First-principles data

* Ba4InSb4Tl3 (space group #8): PBEsol polycrystalline P-wave velocity 2.861 km/s, vt (polycrystal) 1.608 km/s, Debye temperature from elastic wave velocities 159.9 K
* CdO6Sn2Zn (space group #146): HSE06 crystallographic density Dx 6.977 g/cm3, mean distance to the closest neighbouring atom 2.058 angstrom, lattice parameter a 5.388 angstrom, c 14.52 angstrom, Cd-site bond length averaged over the 6 nearest neighbours 2.335 angstrom
* IrMo2Rh (space group #123): PET-MAD-S 1.6 (machine-learned potential) polycrystalline shear modulus in the Voigt-Reuss-Hill approximation 132.7 GPa, Young's modulus (Voigt–Reuss–Hill average) 337.8 GPa, C11 355.4 GPa, C12 211.8 GPa, C13 175.3 GPa, C33 392.0 GPa
* PtAu5 (space group Cmmm): r²SCAN+rVV10 ΔEf 0.0 eV/atom
* AgBr2Li4N (space group #166), same cell size and shape as NaLi4NBr2: PBEsol (remark: without LO-TO splitting) top zone-centre optical mode 637 cm⁻¹
* AlFe3Ga2Ni3Ta3 (space group #44): PBEsol+DMFT largest paramagnetic-state d-shell local moment at long times 0.832 μ_B, max. d-shell μ_inst 1.832 μ_B, quasiparticle mass renormalization 1.891
* BiF2S2Sb (space group #31): SCAN+rVV10 volume per atom 18 A^3/atom
* As4In2MgSn (space group #121), at a pressure of 1 GPa: PBEsol+D3(BJ) volume per atom 26 A^3/atom
* B4Co2LaRu2Y (space group #21), +1.5% strain applied along the [100] axis: CHGNet 0.3.0 (machine-learned potential) volume per atom 14 A^3/atom
* A-type La2O3, under biaxial strain of +2.4% in the (10-10) plane: r2SCAN calculated energy gap 4.2 eV; vs experiment: unstrained La2O3 (P-3m1): band gap 6.0 eV
* InGa4BP6 (space group P3m1): PET-MAD-S 1.6+D3(BJ) (machine-learned potential) (remark: without LO-TO splitting) top zone-centre optical mode 723 cm⁻¹
* CoSnCl5F (space group P1), at 1 GPa: PET-OMat-S (machine-learned potential) min. optical phonon freq. at Γ (imag. as negative) 80.66 cm⁻¹